compound  symmetry  system  method  nearest-neighbor Co-P distance (charge state 0) [angstrom]  distance of the Co atom from the lattice site, charge 0 [angstrom]  nearest-neighbor Co-P distance (charge state -1) [angstrom]  distance of the Co atom from the lattice site, charge -1 [angstrom]
ordered Ga0.75Al0.25P  P-43m  substitutional Co impurity at the Ga site (CoGa), an ordered alloy  DD-RSH-CAM  2.38  0.01  2.39  0.00